Calculated properties

We ran DFT-r2SCAN on Ti$_4$FeRh [P4/mmm] (uniaxial [110] strain of -1%) and found that its volume is 14.6 Å3/atom.

When LaBiIn$_2$O$_6$ [P$\bar{6}$m2] is calculated with SevenNet-l3i5 (machine-learned potential), the minimum optical phonon frequency ω$_{min}$ at the Γ point (imaginary modes negative) is 29.43 cm⁻¹.

When RuPd$_4$Zn$_5$ [P4/mmm] is calculated with PET-MAD-S 1.6 (machine-learned potential) (remark: without LO-TO splitting), the maximum zone-center phonon frequency (no LO-TO splitting) is 220 cm⁻¹.

We ran DFT (LDA) on tetrataenite (NiFe) (sheared by +3.38% between the [001] and [100] axes) and found that its net spin moment is 1.51 μ_B/atom. In the lab, unstrained Fe0.5Ni0.5 (alloy, Fm-3m) shows a saturation moment per atom of 1.56 μB (single crystal, 300 K, disordered, volume magnetization).

We ran PET-OMAD-S (machine-learned potential) on Ag3TlGa2Se6 [C2/m] and found that its volume is 20.7 Å3/atom.

When Hg$_4$ZnS$_4$Se [R3m] is calculated with DFT-r2SCAN, the formation enthalpy is -0.33 eV/atom.

We ran DFT-r2SCAN on Ti$_4$InP$_3$ [P6$_3$/mmc] and found that its mean density of states in a window of roughly ±0.4 eV centred on E$_F$ is 0.538 states/eV per atom, its Hill shear modulus is 72.18 GPa, its Hill-averaged Young's modulus is 180.0 GPa, its single-crystal elastic constant C11 is 199.8 GPa, its single-crystal elastic constant C12 is 72.89 GPa and its single-crystal elastic constant C13 is 83.37 GPa.

We ran rev-vdW-DF2 on AgCuSe$_6$ [C2/m] and found that its mean density of states in a window of roughly ±0.2 eV centred on E$_F$ is 0.357 states/eV per atom.